formula	case	theory	electron affinity χ [eV]
skutterudite Co₂Ge₃S₃(01-12)	top layer S, then Ge, from the bulk band edges	hybrid DFT (HSE06)	3.81